Computed values

r²SCAN+rVV10 run on amorphous SiO2 with a surface OH density of 4.1 nm⁻², band of the Si-O stretch of OH bonded to Si (mixed with the bend of OH bonded to Si; motion of the slab's own bonds; the higher in wavenumber of 2 such; 2 modes per cell) at the reacting site before the step O-H* + (O)2MoCl3* → (O)3MoCl2* + HCl (earlier: MoCl5 binds at O-H and loses Cl as HCl, then the grafted group loses Cl as HCl to another O-H), cell area 1.5 nm² (remark: such values missed their lab check in r2SCAN+rVV10; one small patch, and a learned potential made the glass; noisy force constants) finished: intensity-weighted band center in the harmonic approximation = 930 cm⁻¹, ω_harm (D in place of H) = 926 cm⁻¹
rev-vdW-DF2 run on pristine Ru(0001), band of the antisymmetric Ru-C stretch of CH2 bonded to three Ru (mixed with the twist of CH2 bonded to three Ru; the higher in wavenumber of 2 such; one mode per cell) at the reacting site after the step Me* → CH2* + H* (earlier: Me is adsorbed alone), cell area 1.0 nm² (remark: such values missed their lab check in r2SCAN+rVV10; the product may have lower forms) finished: harmonic normal-mode frequency = 370 cm⁻¹
r²SCAN+rVV10 run on clean monoclinic WO3(001) surface, band of the W-O stretch of O bonded to Mo and W (mixed with the Mo-O stretch of O bonded to Mo and W; Mo-Cl stretch of Cl bonded to Mo; one mode per cell) at the reacting site after the step MoO2Cl2 → MoO2Cl* + Cl*, cell area 1.1 nm² (remark: such values missed their lab check in r2SCAN+rVV10; the product may have lower forms; less sure, as it couples to atoms that were held) finished: harmonic normal-mode frequency = 449 cm⁻¹
r²SCAN+rVV10 run on (2×1) reconstruction of clean Si(001), gain peak (mostly the symmetric Ge-H stretch of GeH2 bonded to Ge) in the infrared difference spectrum (after less before, reacting groups only, field normal to the surface, 20 cm-1 line width) of the step Ge2H6(g) → Ge2H5* + H* (at neighbouring atoms of two dimers in one row (bare Si and bare Ge)), cell area 2.4 nm² (remark: the product may have lower forms) finished: harmonic normal-mode frequency = 2139 cm⁻¹
DFT-r2SCAN run on 4H-silicon carbide in P6_3mc, Cl(C)–Mg(Si), 4H polytype, charge 0, C1 symmetry, local vibrational mode: the only one, mostly of atoms other than the defect's Mg (remark: may lie within the host's longitudinal optical band) finished: mode frequency (harmonic) = 970 cm⁻¹
RPBE at r²SCAN's lattice run on zinc-blende gallium(III) arsenide in F-43m, O(As)–Si(As), charge 0, Cs symmetry, local vibrational mode: the 3rd highest of 6 finished: vibrational wavenumber in the harmonic approximation using a cell with 64 sites and a single k point = 380 cm⁻¹
DFT-r2SCAN run on hexagonal gallium(III) nitride, B(Ga)–Mn(Ga), charge +2, Cs symmetry, local vibrational mode: the highest of 8 found about its light atoms finished: mode frequency (harmonic) = 926 cm⁻¹, harmonic vibrational frequency with the defect's ¹¹B replaced by ¹⁰B = 957 cm⁻¹
RPBE at r²SCAN's lattice run on cubic scandia, V(Sc)–H(i), charge -2, C1 symmetry, local vibrational mode: the 3rd highest of 3, a bend or wag of H across its bond to O finished: mode frequency (harmonic) = 770 cm⁻¹